When Mg2ZnSi2(0 0 1) surface [#13] (16.7 Å thick film) is calculated with PBE+D4, the mean density of states in a window of roughly ±0.2 eV centred on E_F is 0.218 states/eV per atom.